formula	system	method	remark	insertion energy relative to an isolated La atom [eV]
an extra La atom in amorphous Si3N4	charge +3, Fermi level at mid-gap, mean over cells' lowest sites	DD-PBE0 on r2SCAN geometries	not checked against measurements; a learned potential made the glass; the guest binds to a flaw of the glass in some cells	-4.94